First-principles data

At the DFT (LDA) level, rock salt magnesium oxide shows a ΔH_f of -3.15 eV/atom. Experiment gives it a formation enthalpy of -601 kJ/mol (298 K). According to PET-OMat-S (machine-learned potential), AuVZn2 [P4/mmm] has a ΔH_f of -0.07 eV/atom. At the PBE+U level, K2CdCrF7 [Imma] shows a ΔH_f of -2.97 eV/atom. According to WC, Hf2O8SiTi [Pm] has a ΔH_f of -3.34 eV/atom.